Simulation summary

Calculations on PaV3O6 [R3] with r2SCAN+U yield a magnetic moment of 0.20 Bohr magnetons per atom.
Calculations on the scandium germanide Sc$_3$Ge [No. 221] with r²SCAN yield a maximum local moment m$_{max}$ of 0.64 μB, a saturation magnetisation μ_0M_s of 0.37 T, a magnitude of the spin polarization at the Fermi level of 47 % and an energy of the lowest non-ferromagnetic order relative to the ferromagnetic state of 42 meV per magnetic atom.
With HSE, we obtain for the silver cadmium indium selenide AgCdInSe$_3$ [No. 8] an average volume per atom of 28.6 Å3/atom.
With r²SCAN, we obtain for intermetallic LiPd$_5$ [No. 12] a D$_{calc}$ of 10.26 g/cm³, an energy relative to competing phases of 40 meV atom⁻¹, a cohesive energy of 3.84 eV/atom and a Fermi-level density of states of 1.09 per eV per atom.
Calculations on a (010) slab of strontium cadmium oxide SrCd$_3$O$_4$ [No. 65] with r²SCAN yield a surface energy of 0.67 J/m².
Calculations on Nb3B2 [P4/mbm] with r2SCAN with the coupling to phonons yield a Sommerfeld constant from r2SCAN with any spin-orbit coupling correction included of 3.86 mJ/(mol K²).
Calculations on the yttrium bismuth telluride Y$_4$Bi$_3$Te [No. 139] with r²SCAN yield a ΔE$_f$ of -1.26 eV/atom.
Calculations on a (103) slab of stannite SnZnAg$_2$S$_4$ with r2SCAN+rVV10 yield a surface energy of 0.61 J/m².
With r²SCAN, we obtain for Ba2CuUO6 [I4/m] an average volume per atom of 14.9 Å3/atom.
Calculations on FeSiB [No. 12] with r²SCAN yield a maximum local moment m$_{max}$ of 1.08 μB, a saturation magnetisation μ_0M_s of 0.00 T, a magnitude of the spin polarization at the Fermi level of 0.00 % and an energy of the lowest non-ferromagnetic order relative to the ferromagnetic state of -44 meV per magnetic atom.
With harmonic phonons in HSE06 (as a correction to r2SCAN's), we obtain for the magnesium platinum oxide MgPtO$_3$ [No. 161] a HSE06 rms displacement of O along one axis at 298 K of 0.064 Å and a phonon band centre ω$_{av}$ of O at the HSE06 level of 515 1/cm.
Calculations on the indium tin selenide In$_2$SnSe [No. 122] with r²SCAN yield a magnetic moment of 0.00 Bohr magnetons per atom.
Calculations on a (102) slab of defect chalcopyrite Al$_2$CdTe$_4$ [No. 82] with r2SCAN+rVV10 yield a surface energy of 0.55 J/m².
Calculations on Bi$_3$AsTe$_3$S$_3$ [No. 160] with rev-vdW-DF2 yield a magnetic moment of 0.00 Bohr magnetons per atom.
With r²SCAN, we obtain for a (11$\bar{2}$3) slab of intermetallic Mo$_4$Ru [No. 166] a vacuum work function of 4.12 eV.
With r2SCAN with the gap of HSE06, with independent particles, we obtain for ZrOTe [P4/nmm] a largest principal value of the long-wavelength refractive index n$_∞$ of 3.26 and an oscillator energy in the single-oscillator model of refractive index dispersion of 3.5 eV.